First-principles data

r2SCAN gives AgGa6Sn (Amm2) a DOS near E_F (about ±0.4 eV) of 0.354 states/eV per atom. r2SCAN predicts that CaCo2Ge2 (I4/mmm) has an average volume per atom of 15.9 Å3/atom. LC-ωPBE predicts that Sr2Ti2SnO8 (C2/m) has a theoretical energy band gap of 10.27 eV. SOGGA predicts that RbErS2 (R-3m) (pressure: 6 GPa) has a net magnetic moment μ of 0.75 Bohr magnetons per atom. HSEsol predicts that SnTe (stannous telluride) (Pm-3m) (pressure: 8 GPa) has a theoretical energy band gap of 0.00 eV. Experiment gives SnTe (Fm-3m) at ambient pressure a band gap of 0.18 eV. AM05 predicts that TiPtNiGa (F-43m) has a formation energy per atom of -0.68 eV per atom. HSE06 predicts that Mn3Pt12Cu (P4/mmm) has a net magnetic moment μ of 0.96 Bohr magnetons per atom. MACE-MPA-0 (machine-learned potential) gives RuFeCoGa (P4/nmm) an average volume per atom of 12.7 Å3/atom. HSE06 gives Ba6MgAg (I4/mmm) a lowest Γ-point phonon frequency excluding acoustic modes (imaginary reported as negative) of 32.55 1/cm. r2SCAN gives CaBi3Fe3TiO12 (R3) a theoretical energy band gap of 1.11 eV. HSE06 gives Be2Zn3S5 (R3m) a theoretical energy band gap of 3.88 eV. HSE06+D3(BJ) gives Ga4S2Se3Te (Pm) (remark: doubtful: it includes the strain energy of another functional's geometry) a formation energy per atom of -0.56 eV per atom. HSE06 predicts that Ba3SrGe2O6 (P-3m1) (in the unit cell of Ba3SrSn2O6) has a theoretical min. direct gap of 3.259 eV. HSE06 gives LiFeF6 (R-3) a largest atomic spin magnetic moment of 2.782 μB. LAK gives IrAlO4 (Pmmn) (remark: doubtful: it includes the strain energy of another functional's geometry) a formation energy per atom of -1.94 eV per atom. LDA gives Cs2PdH6 (Fm-3m) a Poisson's ratio ν_H in the Hill approximation of 0.351, a polycrystalline longitudinal sound velocity of 2.488 km s⁻¹, a transverse elastic wave velocity in the polycrystal of 1.190 km s⁻¹ and a Debye temperature from elastic constants of 151.4 K. HSEsol predicts that Mn3Ga2Si (Cmmm) (remark: doubtful) has an average volume per atom of 14.4 Å3/atom. LDA gives BTe (Fmm2) (+1.12% shear strain between [010] and [100]) an E_strained − E_unstrained of 0.166 meV per atom and a shearing stress of 0.228 GPa. HSE06+D3 predicts that C2N2O6Se2 (C2/c) (in the unit cell of C2N2O6S2) has a theoretical energy band gap of 4.92 eV. LDA predicts that CdSn4Te5 (I4/mmm) has a DOS near E_F (about ±0.2 eV) of 0.123 states/eV per atom. PBEsol predicts that PuTl3 (Pm-3m) (+4.5% biaxial strain in the (111) plane) has a unit-cell parameter a of 4.785 Å, a mass density of 13.04 g/cm³, an average nearest-neighbor distance ⟨d_NN⟩ of 3.303 Å, a shortest Tl–neighbor distance in the first coordination shell of 3.303 Å, a maximum first-shell bond length around thallium of 3.462 Å and a lattice strain Δd/d_0 of the (111) planes of -2.777 %. As measured, unstrained PuTl3 (disordered Mg type, P63/mmc) has a density of 12.4 g/cm³ (from X-ray cell). WC gives TaNb3P4 (P2_1/m) (pressure: 3 GPa) a DOS near E_F (about ±0.4 eV) of 0.575 states/eV per atom. r2SCAN predicts that TaWS5 (C2/c) has a formation energy per atom of -0.48 eV per atom. rev-vdW-DF2 gives BaSrPt2O6 (P3m1) a harmonic mean of the directional hole effective masses of 2.359 mₑ.